Computed values

LaAgO3 (R-3c) (started as R-3c) was studied in PBE (remark: doubtful), where its density of states within about 0.2 eV of the Fermi level equals 0.199 states/eV per atom.